DFT results

At the r2SCAN+rVV10 level, a surface O atom (bonded to Ta, and to Al of the adsorbate; 1.2 Å below the adsorbate-free surface's top heavy atom) beside the adsorbed product of the step O-H* + O-AlEt2* → (O)2AlEt* + C2H6 (earlier: AlEt3 monomer binds at O-H and loses Et as C2H6) on am-Ta₂O₅ with a surface OH concentration of 4.7 per nm² (adsorbate coverage of 0.79 per nm²) (remark: one small patch, and a learned potential made the glass; the surface is metastable, as it has a lower form; the product may have lower forms) shows a bond length O-Ta of 1.87 Å and a bond length O-Al (to the adsorbate) of 1.75 Å.